Calculated properties

With PBEsol + defect scattering theory, we obtain for an added W atom in W5Si3 (I4/mcm) (having taken the site of one Si, which it pushed off) (remark: not checked against measurements; less reliable, as a host atom has left its site; spin-orbit coupling would change it) a Δρ0,avg/c in the dilute limit of 123 μΩ cm per at.%.

Calculations on interstitial O next to a vacancy of Al in Al3Ta (I4/mmm) (vacancy on the 4d Al site, D022 structure) with RPBE + defect scattering theory (remark: not checked against measurements; only the initial slope, as a whole at.% may add far less; spin-orbit coupling would change it) yield a Δρ0,avg/c in the dilute limit of 64.8 μΩ cm per at.%.